diamond cubic Si (space group Fd-3m), C_{Si}-Sn_{Si} associate, charge 0, C3v symmetry by HSE06 at r²SCAN's lattice → mean distance from C to 3 Si neighbours (for the defect's C, 64-site cell, one k-point) 1.985 Å